Simulation summary

the reaction Ir(EtCp)(chd)* → Ir(cyclo[C(CH2CH2)CHCHCHCH])(chd)* + H* on Ir(100), chd: 1,3-cyclohexadiene | harmonic transition-state theory on r²SCAN+rVV10//rev-vdW-DF2 (remark: the same calculation in rev-vdW-DF2 missed its lab check on barriers; an adsorbate's ring lies on the surface, and has nearly left its metal) | log10 of the backward rate constant in s⁻¹ (300 °C, per site at unit coverages) -30.0
elementary step Ni(CO)4* → Ni(CO)3* + CO* on NiAl(110) with mixed Al/Ni termination | harmonic transition-state theory on r²SCAN+rVV10//rev-vdW-DF2 (remark: the same calculation in rev-vdW-DF2 missed its lab check on barriers; no saddle was found on the path) | log10 of the backward rate constant in s⁻¹ (300 °C, per site at unit coverages) 9.5 | log10 of the reaction probability per collision from the gas (300 °C) 0.0